DFT results

When Ga<sub>2</sub>Sb<sub>4</sub>SiZn (space group I-42m) (temperature: 300, mass of: Zn, mass: 200.6) is calculated with Boltzmann equation in PET-MAD, on a structure that the potential relaxed and DFT didn't, with Zn's mass set to 200.6, the off-diagonal share of the phonon thermal conductivity at 300 K (BTE, machine-learned force field, mass of one atomic species changed) is 0.71 %, the four-phonon scattering fraction for heat-carrying phonons at 300 K (BTE, MLIP, one element's mass changed) is 10.4 %, the mean free path Λ<sub>50</sub> at which the normalized cumulative κ<sub>lat</sub> reaches 0.5 (BTE with an ML potential, one element's mass modified, T = 300 K) is 392.2 nm, the κ<sub>L</sub> along a at 300 K (MLIP + BTE, one element's mass changed) is 14.07 W m-1 K-1, the κ<sub>L</sub> along b at 300 K (BTE, MLIP, one element's mass modified) is 14.07 W m-1 K-1 and the lattice thermal conductivity along the c axis at 300 K (BTE, machine-learning potential) with the atomic mass of one element changed is 13.50 W m-1 K-1.
When Ge<sub>3</sub>O<sub>12</sub>Sc<sub>2</sub>Sr<sub>3</sub> (space group Ia-3d) (temperature: 300, mass of: Sr, mass: 40.1) is calculated with Boltzmann equation in PET-MAD, on a structure that the potential relaxed and DFT didn't, with Sr's mass set to 40.1, the off-diagonal share of the phonon thermal conductivity at 300 K (BTE, machine-learned force field, mass of one atomic species changed) is 13.63 %, the four-phonon scattering fraction for heat-carrying phonons at 300 K (BTE, MLIP, one element's mass changed) is 3.2 %, the mean free path Λ<sub>50</sub> at which the normalized cumulative κ<sub>lat</sub> reaches 0.5 (BTE with an ML potential, one element's mass modified, T = 300 K) is 76.2 nm, the κ<sub>L</sub> along a at 300 K (MLIP + BTE, one element's mass changed) is 7.80 W m-1 K-1, the κ<sub>L</sub> along b at 300 K (BTE, MLIP, one element's mass modified) is 7.80 W m-1 K-1 and the lattice thermal conductivity along the c axis at 300 K (BTE, machine-learning potential) with the atomic mass of one element changed is 7.80 W m-1 K-1.
We ran Boltzmann equation in PET-OMat, on a structure that the potential relaxed and DFT didn't, with Yb's mass set to 40 on the ytterbium beryllium phosphide YbBe<sub>2</sub>P<sub>2</sub> (space group P-3m1) (temperature: 300, grain: 50, mass of: Yb, mass: 40.0) and found that its off-diagonal share of the phonon thermal conductivity at 300 K (BTE, machine-learned force field, mass of one atomic species changed) is 0.98 %, its four-phonon scattering fraction for heat-carrying phonons at 300 K (BTE, MLIP, one element's mass changed) is 8.3 %, its mean free path Λ<sub>50</sub> at which the normalized cumulative κ<sub>lat</sub> reaches 0.5 (BTE with an ML potential, one element's mass modified, T = 300 K) is 41.5 nm, its κ<sub>L</sub> along a at 300 K (MLIP + BTE, one element's mass changed) is 27.00 W m-1 K-1, its κ<sub>L</sub> along b at 300 K (BTE, MLIP, one element's mass modified) is 27.00 W m-1 K-1 and its lattice thermal conductivity along the c axis at 300 K (BTE, machine-learning potential) with the atomic mass of one element changed is 17.01 W m-1 K-1.
When CaTe2 (space group Pa-3) (temperature: 300, mass of: Ca, mass: 173.0) is calculated with Boltzmann equation in PET-MAD, on a structure that the potential relaxed and DFT didn't, with Ca's mass set to 173, the off-diagonal share of the phonon thermal conductivity at 300 K (BTE, machine-learned force field, mass of one atomic species changed) is 18.55 %, the four-phonon scattering fraction for heat-carrying phonons at 300 K (BTE, MLIP, one element's mass changed) is 12.9 %, the mean free path Λ<sub>50</sub> at which the normalized cumulative κ<sub>lat</sub> reaches 0.5 (BTE with an ML potential, one element's mass modified, T = 300 K) is 5.3 nm, the κ<sub>L</sub> along a at 300 K (MLIP + BTE, one element's mass changed) is 0.75 W m-1 K-1, the κ<sub>L</sub> along b at 300 K (BTE, MLIP, one element's mass modified) is 0.75 W m-1 K-1 and the lattice thermal conductivity along the c axis at 300 K (BTE, machine-learning potential) with the atomic mass of one element changed is 0.75 W m-1 K-1.
When YPtSb (space group F-43m) (temperature: 300, mass of: Pt, mass: 58.7) is calculated with Boltzmann equation in PET-MAD, on a structure that the potential relaxed and DFT didn't, with Pt's mass set to 58.7, the off-diagonal share of the phonon thermal conductivity at 300 K (BTE, machine-learned force field, mass of one atomic species changed) is 0.66 %, the four-phonon scattering fraction for heat-carrying phonons at 300 K (BTE, MLIP, one element's mass changed) is 6.2 %, the mean free path Λ<sub>50</sub> at which the normalized cumulative κ<sub>lat</sub> reaches 0.5 (BTE with an ML potential, one element's mass modified, T = 300 K) is 33.4 nm, the κ<sub>L</sub> along a at 300 K (MLIP + BTE, one element's mass changed) is 7.18 W m-1 K-1, the κ<sub>L</sub> along b at 300 K (BTE, MLIP, one element's mass modified) is 7.18 W m-1 K-1 and the lattice thermal conductivity along the c axis at 300 K (BTE, machine-learning potential) with the atomic mass of one element changed is 7.18 W m-1 K-1.
When CaHfO<sub>3</sub> (calcium hafnium oxide) (space group Pnma) (temperature: 300, mass of: Ca, mass: 87.6) is calculated with Boltzmann equation in PET-MAD, on a structure that the potential relaxed and DFT didn't, with Ca's mass set to 87.6, the off-diagonal share of the phonon thermal conductivity at 300 K (BTE, machine-learned force field, mass of one atomic species changed) is 10.54 %, the four-phonon scattering fraction for heat-carrying phonons at 300 K (BTE, MLIP, one element's mass changed) is 9.5 %, the mean free path Λ<sub>50</sub> at which the normalized cumulative κ<sub>lat</sub> reaches 0.5 (BTE with an ML potential, one element's mass modified, T = 300 K) is 23.8 nm, the κ<sub>L</sub> along a at 300 K (MLIP + BTE, one element's mass changed) is 4.48 W m-1 K-1, the κ<sub>L</sub> along b at 300 K (BTE, MLIP, one element's mass modified) is 5.12 W m-1 K-1 and the lattice thermal conductivity along the c axis at 300 K (BTE, machine-learning potential) with the atomic mass of one element changed is 5.34 W m-1 K-1.
We ran Boltzmann equation in PET-MAD, on a structure that the potential relaxed and DFT didn't, with Ta's mass set to 50.9 on TaVO5 (space group Pmn21) (temperature: 300, mass of: Ta, mass: 50.9) and found that its off-diagonal share of the phonon thermal conductivity at 300 K (BTE, machine-learned force field, mass of one atomic species changed) is 14.42 %, its four-phonon scattering fraction for heat-carrying phonons at 300 K (BTE, MLIP, one element's mass changed) is 12.1 %, its mean free path Λ<sub>50</sub> at which the normalized cumulative κ<sub>lat</sub> reaches 0.5 (BTE with an ML potential, one element's mass modified, T = 300 K) is 4.8 nm, its κ<sub>L</sub> along a at 300 K (MLIP + BTE, one element's mass changed) is 5.97 W m-1 K-1, its κ<sub>L</sub> along b at 300 K (BTE, MLIP, one element's mass modified) is 4.61 W m-1 K-1 and its lattice thermal conductivity along the c axis at 300 K (BTE, machine-learning potential) with the atomic mass of one element changed is 2.45 W m-1 K-1.
When the bismuth manganese titanium oxide BiMnTiO<sub>5</sub> (space group Pbam) (temperature: 300, mass of: Ti, mass: 178.5) is calculated with Boltzmann equation in PET-OMat, on a structure that the potential relaxed and DFT didn't, with Ti's mass set to 178.5, the off-diagonal share of the phonon thermal conductivity at 300 K (BTE, machine-learned force field, mass of one atomic species changed) is 35.17 %, the four-phonon scattering fraction for heat-carrying phonons at 300 K (BTE, MLIP, one element's mass changed) is 14.9 %, the mean free path Λ<sub>50</sub> at which the normalized cumulative κ<sub>lat</sub> reaches 0.5 (BTE with an ML potential, one element's mass modified, T = 300 K) is 3.1 nm, the κ<sub>L</sub> along a at 300 K (MLIP + BTE, one element's mass changed) is 1.58 W m-1 K-1, the κ<sub>L</sub> along b at 300 K (BTE, MLIP, one element's mass modified) is 1.48 W m-1 K-1 and the lattice thermal conductivity along the c axis at 300 K (BTE, machine-learning potential) with the atomic mass of one element changed is 2.03 W m-1 K-1.
When LiGaTe<sub>2</sub> (lithium gallium ditelluride) (space group I-42d) (temperature: 300, mass of: Li, mass: 107.9) is calculated with Boltzmann equation in PET-MAD, on a structure that the potential relaxed and DFT didn't, with Li's mass set to 107.9, the off-diagonal share of the phonon thermal conductivity at 300 K (BTE, machine-learned force field, mass of one atomic species changed) is 2.85 %, the four-phonon scattering fraction for heat-carrying phonons at 300 K (BTE, MLIP, one element's mass changed) is 13.2 %, the mean free path Λ<sub>50</sub> at which the normalized cumulative κ<sub>lat</sub> reaches 0.5 (BTE with an ML potential, one element's mass modified, T = 300 K) is 73.8 nm, the κ<sub>L</sub> along a at 300 K (MLIP + BTE, one element's mass changed) is 2.49 W m-1 K-1, the κ<sub>L</sub> along b at 300 K (BTE, MLIP, one element's mass modified) is 2.49 W m-1 K-1 and the lattice thermal conductivity along the c axis at 300 K (BTE, machine-learning potential) with the atomic mass of one element changed is 2.91 W m-1 K-1.
We ran Boltzmann equation in PET-MAD, on a structure that the potential relaxed and DFT didn't, with Hg's mass set to 107.9 on the silver lead mercury oxide Ag<sub>2</sub>Pb<sub>2</sub>Hg<sub>2</sub>O<sub>5</sub> (space group Pnna) (temperature: 300, mass of: Hg, mass: 107.9) and found that its off-diagonal share of the phonon thermal conductivity at 300 K (BTE, machine-learned force field, mass of one atomic species changed) is 25.41 %, its four-phonon scattering fraction for heat-carrying phonons at 300 K (BTE, MLIP, one element's mass changed) is 8.4 %, its mean free path Λ<sub>50</sub> at which the normalized cumulative κ<sub>lat</sub> reaches 0.5 (BTE with an ML potential, one element's mass modified, T = 300 K) is 12.3 nm, its κ<sub>L</sub> along a at 300 K (MLIP + BTE, one element's mass changed) is 1.14 W m-1 K-1, its κ<sub>L</sub> along b at 300 K (BTE, MLIP, one element's mass modified) is 1.17 W m-1 K-1 and its lattice thermal conductivity along the c axis at 300 K (BTE, machine-learning potential) with the atomic mass of one element changed is 0.57 W m-1 K-1.
We ran Boltzmann equation in PET-MAD, on a structure that the potential relaxed and DFT didn't, with Pt's mass set to 106.4 on the nickel platinum oxide NiPtO<sub>2</sub> (space group Pmmm) (temperature: 300, mass of: Pt, mass: 106.4) and found that its off-diagonal share of the phonon thermal conductivity at 300 K (BTE, machine-learned force field, mass of one atomic species changed) is 0.05 %, its four-phonon scattering fraction for heat-carrying phonons at 300 K (BTE, MLIP, one element's mass changed) is 5.1 %, its mean free path Λ<sub>50</sub> at which the normalized cumulative κ<sub>lat</sub> reaches 0.5 (BTE with an ML potential, one element's mass modified, T = 300 K) is 196.6 nm, its κ<sub>L</sub> along a at 300 K (MLIP + BTE, one element's mass changed) is 141.00 W m-1 K-1, its κ<sub>L</sub> along b at 300 K (BTE, MLIP, one element's mass modified) is 144.43 W m-1 K-1 and its lattice thermal conductivity along the c axis at 300 K (BTE, machine-learning potential) with the atomic mass of one element changed is 118.35 W m-1 K-1.
We ran Boltzmann equation in PET-MAD, on a structure that the potential relaxed and DFT didn't, with Na's mass set to 63.5 on the sodium copper cobalt oxide NaCuCo<sub>2</sub>O<sub>4</sub> (space group P-3m1) (temperature: 300, mass of: Na, mass: 63.5) and found that its off-diagonal share of the phonon thermal conductivity at 300 K (BTE, machine-learned force field, mass of one atomic species changed) is 0.30 %, its four-phonon scattering fraction for heat-carrying phonons at 300 K (BTE, MLIP, one element's mass changed) is 6.9 %, its mean free path Λ<sub>50</sub> at which the normalized cumulative κ<sub>lat</sub> reaches 0.5 (BTE with an ML potential, one element's mass modified, T = 300 K) is 41.4 nm, its κ<sub>L</sub> along a at 300 K (MLIP + BTE, one element's mass changed) is 55.18 W m-1 K-1, its κ<sub>L</sub> along b at 300 K (BTE, MLIP, one element's mass modified) is 55.18 W m-1 K-1 and its lattice thermal conductivity along the c axis at 300 K (BTE, machine-learning potential) with the atomic mass of one element changed is 15.19 W m-1 K-1.